DFT results

[HSE06-D3(BJ)//r2SCAN+rVV10] Si(100)(2×1)-H, one H atop each dimer atom, etch step (*Si)2Si(OH)2 + H2O(g) → (*Si)Si(OH)3 + *SiH (H2O breaking the Si-Si back bond; once the site has reacted with 1 H2O), A = 1.18 nm² per surface cell (remark: not checked against measurements): E_ads of the reactant prior to reaction (more negative = stronger binding) = -0.47 eV, reaction energy ΔEr from the isolated reactants to the product = -0.73 eV
[ωB97M-V//r2SCAN+rVV10 with a CCSD(T) cluster correction] SiO2(101) surface (α-cristobalite) bearing 4.9 OH/nm² as single silanols, reaction O-InMe2* + H2O → O-InMe(OH)* + CH4 (co-reactant's ligand exchange; following O-H* + InMe3 → O-InMe2* + CH4; the grafted In is bonded to one O and one OH of the surface), lateral cell area of 1.63 nm² (remark: not checked against measurements): adsorption energy before reaction, E(adsorbed) − E(separated) = -0.73 eV, reaction energy with both reactants and products at infinite separation = -0.91 eV, pre-desorption reaction energy, from separated reactants to adsorbed products = -1.08 eV, energy of desorption of the gaseous product = 0.18 eV